Calculated properties

Calculations on alpha-Na2MoO4 with HSE06 hybrid DFT yield a total magnetic moment per atom of 0.00 μB/atom.
With HSE06 hybrid DFT, we obtain for the zinc beryllium molybdenum nitride Zn2BeMoN4 (Pmn2_1) a total magnetic moment per atom of 0.00 μB/atom.